DFT results

At the scalar-relativistic r2SCAN level, a single gas-phase pair of neutral Ca and Nb atoms (lowest electronic state obtained, classical binary collision, repulsive part of the potential only, niobium on calcium at rest, incident energy in the lab frame) (remark: not checked against measurements) shows a stopping cross section due to elastic nuclear collisions at 332 eV of 567 eV Å², a stopping cross section due to elastic nuclear collisions at 995 eV of 1040 eV Å², a stopping cross section due to elastic nuclear collisions at 3318 eV of 1810 eV Å² and a stopping cross section due to elastic nuclear collisions at 9954 eV of 2640 eV Å².
According to scalar-relativistic r2SCAN, a single gas-phase pair of neutral Cd and Hf atoms (lowest electronic state obtained, classical binary collision, repulsive part of the potential only, cadmium on hafnium at rest, incident energy in the lab frame) (remark: not checked against measurements) has a stopping cross section due to elastic nuclear collisions at 163 eV of 407 eV Å², a stopping cross section due to elastic nuclear collisions at 489 eV of 786 eV Å², a stopping cross section due to elastic nuclear collisions at 1630 eV of 1530 eV Å² and a stopping cross section due to elastic nuclear collisions at 4889 eV of 2600 eV Å².
At the scalar-relativistic r2SCAN level, an isolated pair of neutral Ga and Pb atoms (lowest electronic state found, classical scattering by the repulsive part of the potential, Pb striking Ga at rest, by laboratory energy) (remark: not checked against measurements) shows a stopping cross section due to elastic nuclear collisions at 397 eV of 725 eV Å², a stopping cross section due to elastic nuclear collisions at 1192 eV of 1420 eV Å², a stopping cross section due to elastic nuclear collisions at 3972 eV of 2690 eV Å² and a stopping cross section due to elastic nuclear collisions at 11915 eV of 4450 eV Å².
At the scalar-relativistic r2SCAN level, an isolated pair of neutral Al and V atoms (lowest electronic state found, classical scattering by the repulsive part of the potential, Al striking V at rest, by laboratory energy) (remark: not checked against measurements) shows a stopping cross section due to elastic nuclear collisions at 153 eV of 214 eV Å², a stopping cross section due to elastic nuclear collisions at 459 eV of 363 eV Å², a stopping cross section due to elastic nuclear collisions at 1530 eV of 535 eV Å² and a stopping cross section due to elastic nuclear collisions at 4589 eV of 721 eV Å².
At the scalar-relativistic r2SCAN level, a single gas-phase pair of neutral Sb and Os atoms (lowest electronic state obtained, classical binary collision, repulsive part of the potential only, antimony on osmium at rest, incident energy in the lab frame) (remark: not checked against measurements) shows a stopping cross section due to elastic nuclear collisions at 164 eV of 441 eV Å², a stopping cross section due to elastic nuclear collisions at 492 eV of 869 eV Å², a stopping cross section due to elastic nuclear collisions at 1640 eV of 1670 eV Å² and a stopping cross section due to elastic nuclear collisions at 4920 eV of 2820 eV Å².
According to scalar-relativistic r2SCAN, a single gas-phase pair of neutral Pb and Bi atoms (lowest electronic state obtained, classical binary collision, repulsive part of the potential only, bismuth on lead at rest, incident energy in the lab frame) (remark: not checked against measurements) has a stopping cross section due to elastic nuclear collisions at 201 eV of 648 eV Å², a stopping cross section due to elastic nuclear collisions at 603 eV of 1310 eV Å², a stopping cross section due to elastic nuclear collisions at 2009 eV of 2600 eV Å² and a stopping cross section due to elastic nuclear collisions at 6026 eV of 4450 eV Å².
At the scalar-relativistic r2SCAN level, a single gas-phase pair of neutral Cu and Kr atoms (lowest electronic state obtained, classical binary collision, repulsive part of the potential only, krypton on copper at rest, incident energy in the lab frame) (remark: not checked against measurements) shows a stopping cross section due to elastic nuclear collisions at 232 eV of 429 eV Å², a stopping cross section due to elastic nuclear collisions at 696 eV of 810 eV Å², a stopping cross section due to elastic nuclear collisions at 2319 eV of 1530 eV Å² and a stopping cross section due to elastic nuclear collisions at 6956 eV of 2360 eV Å².
According to scalar-relativistic r2SCAN, a single gas-phase pair of neutral Sc and Rh atoms (lowest electronic state obtained, classical binary collision, repulsive part of the potential only, scandium on rhodium at rest, incident energy in the lab frame) (remark: not checked against measurements) has a stopping cross section due to elastic nuclear collisions at 144 eV of 222 eV Å², a stopping cross section due to elastic nuclear collisions at 431 eV of 432 eV Å², a stopping cross section due to elastic nuclear collisions at 1437 eV of 815 eV Å² and a stopping cross section due to elastic nuclear collisions at 4311 eV of 1240 eV Å².
According to scalar-relativistic r2SCAN, a single gas-phase pair of neutral Cd and Re atoms (lowest electronic state obtained, classical binary collision, repulsive part of the potential only, cadmium on rhenium at rest, incident energy in the lab frame) (remark: not checked against measurements) has a stopping cross section due to elastic nuclear collisions at 160 eV of 408 eV Å², a stopping cross section due to elastic nuclear collisions at 481 eV of 787 eV Å², a stopping cross section due to elastic nuclear collisions at 1604 eV of 1530 eV Å² and a stopping cross section due to elastic nuclear collisions at 4811 eV of 2610 eV Å².
According to scalar-relativistic r2SCAN, a single gas-phase pair of neutral Fe and Os atoms (lowest electronic state obtained, classical binary collision, repulsive part of the potential only, iron on osmium at rest, incident energy in the lab frame) (remark: not checked against measurements) has a stopping cross section due to elastic nuclear collisions at 129 eV of 178 eV Å², a stopping cross section due to elastic nuclear collisions at 388 eV of 358 eV Å², a stopping cross section due to elastic nuclear collisions at 1294 eV of 705 eV Å² and a stopping cross section due to elastic nuclear collisions at 3881 eV of 1180 eV Å².
According to scalar-relativistic r2SCAN, a single gas-phase pair of neutral N and Tl atoms (lowest electronic state obtained, classical binary collision, repulsive part of the potential only, thallium on nitrogen at rest, incident energy in the lab frame) (remark: not checked against measurements) has a stopping cross section due to elastic nuclear collisions at 1559 eV of 572 eV Å², a stopping cross section due to elastic nuclear collisions at 4677 eV of 1030 eV Å², a stopping cross section due to elastic nuclear collisions at 15591 eV of 1760 eV Å² and a stopping cross section due to elastic nuclear collisions at 46774 eV of 2510 eV Å².
At the scalar-relativistic r2SCAN level, a single gas-phase pair of neutral Cr and Sr atoms (lowest electronic state obtained, classical binary collision, repulsive part of the potential only, chromium on strontium at rest, incident energy in the lab frame) (remark: not checked against measurements) shows a stopping cross section due to elastic nuclear collisions at 159 eV of 291 eV Å², a stopping cross section due to elastic nuclear collisions at 478 eV of 542 eV Å², a stopping cross section due to elastic nuclear collisions at 1593 eV of 974 eV Å² and a stopping cross section due to elastic nuclear collisions at 4780 eV of 1450 eV Å².
At the scalar-relativistic r2SCAN level, an isolated pair of neutral Hg and Bi atoms (lowest electronic state found, classical scattering by the repulsive part of the potential, Bi striking Hg at rest, by laboratory energy) (remark: not checked against measurements) shows a stopping cross section due to elastic nuclear collisions at 204 eV of 646 eV Å², a stopping cross section due to elastic nuclear collisions at 613 eV of 1300 eV Å², a stopping cross section due to elastic nuclear collisions at 2042 eV of 2570 eV Å² and a stopping cross section due to elastic nuclear collisions at 6125 eV of 4420 eV Å².
At the scalar-relativistic r2SCAN level, a single gas-phase pair of neutral Ti and Pb atoms (lowest electronic state obtained, classical binary collision, repulsive part of the potential only, lead on titanium at rest, incident energy in the lab frame) (remark: not checked against measurements) shows a stopping cross section due to elastic nuclear collisions at 533 eV of 805 eV Å², a stopping cross section due to elastic nuclear collisions at 1599 eV of 1480 eV Å², a stopping cross section due to elastic nuclear collisions at 5329 eV of 2650 eV Å² and a stopping cross section due to elastic nuclear collisions at 15986 eV of 4240 eV Å².
At the scalar-relativistic r2SCAN level, a single gas-phase pair of neutral S and Pd atoms (lowest electronic state obtained, classical binary collision, repulsive part of the potential only, palladium on sulfur at rest, incident energy in the lab frame) (remark: not checked against measurements) shows a stopping cross section due to elastic nuclear collisions at 432 eV of 560 eV Å², a stopping cross section due to elastic nuclear collisions at 1296 eV of 1070 eV Å², a stopping cross section due to elastic nuclear collisions at 4319 eV of 1890 eV Å² and a stopping cross section due to elastic nuclear collisions at 12958 eV of 2750 eV Å².
According to scalar-relativistic r2SCAN, a single gas-phase pair of neutral Sb and Cs atoms (lowest electronic state obtained, classical binary collision, repulsive part of the potential only, cesium on antimony at rest, incident energy in the lab frame) (remark: not checked against measurements) has a stopping cross section due to elastic nuclear collisions at 209 eV of 656 eV Å², a stopping cross section due to elastic nuclear collisions at 627 eV of 1220 eV Å², a stopping cross section due to elastic nuclear collisions at 2092 eV of 2260 eV Å² and a stopping cross section due to elastic nuclear collisions at 6275 eV of 3580 eV Å².